Simulation summary

Q: What does r2SCAN+rVV10 give for RbS₅SbY₂ [P2₁/c]?
A: The formation energy is -1.72 eV per atom.

Q: What does DFT (r2SCAN) give for Ag₃O₃Tl [P-62m]?
A: The formation energy is -0.19 eV per atom.

Q: What does DFT (r2SCAN) give for CaAlBO4 [I-4]?
A: The formation energy is -2.98 eV per atom.

Task: estimate the DFT (PBE) result for LuAsS [Pnma].
Answer: formation energy -1.47 eV per atom